DFT results

DFT (r2SCAN) gives a (100) film of Co3Pt2Ni4 (about 11 Å thick (on the ordered crystal's own axes), with Ru for the outermost Ni) an E_vac − EF of 4.57 eV.

WC gives the (001) surface of Ca₄Mg (P4̄2₁c, no. 114) (7.7 Å film) (remark: doubtful: the k-mesh, or the interpolation on it, may be too coarse) an E_vac − EF of 1.66 eV.

DFT (r2SCAN) predicts that the (110) surface of TiPt₂Al (P4/mmm, no. 123) (8.0 Å film) has an E_vac − EF of 4.59 eV.

HSE12s gives the (110) surface of CuPtSb (Cmce) (9.8 Å film) an E_vac − EF of 4.55 eV.

DFT (r2SCAN) predicts that a (100) film of ZrAuCu (about 8 Å thick) has an E_vac − EF of 3.91 eV.

DFT (PBEsol) gives a film with its surfaces parallel to the (110) planes of ZrRhCuIn (about 9 Å thick, with Co for the outermost Cu) an E_vac − EF of 4.08 eV.

DFT (r2SCAN) gives the (110) surface of ScRhCoIn (F4̄3m, no. 216) (8.8 Å film) an E_vac − EF of 4.18 eV.

r2SCAN+rVV10 gives the (110) surface of RuPdZnGa (F4̄3m, no. 216) (8.5 Å film) an E_vac − EF of 4.78 eV.